HSE06+D3(BJ) predicts that a neutral Te vacancy (site 1 of 2) in ScSb3Se4Te2 (P1) (30-atom cell) has a calculated largest energy gap near the Fermi level of 0.640 eV and a calculated HOMO-LUMO energy gap ΔE$_{HL}$ of 0.640 eV.
DFT-HSE06 predicts that Al$_4$Ga$_3$P$_2$As$_5$ (I$\bar{4}$m2, tetragonal) has a calculated largest energy gap near the Fermi level of 2.034 eV and a calculated HOMO-LUMO energy gap ΔE$_{HL}$ of 2.034 eV.
DFT-HSE06 predicts that P substituting for N (next to 2 Al and 4 Y) in Y3Sc2AlN6 (Cm) (4.17% P) has a calculated largest energy gap near the Fermi level of 1.291 eV and a calculated HOMO-LUMO energy gap ΔE$_{HL}$ of 1.291 eV.
r²SCAN+rVV10 gives Li$_\text{Zn}$ (site 1 of 3) in Zn$_7$CaO$_8$ (P3m1, trigonal) (Li doping level: 7.14%) a calculated largest energy gap near the Fermi level of 1.774 eV and a calculated HOMO-LUMO energy gap ΔE$_{HL}$ of 0.000 eV.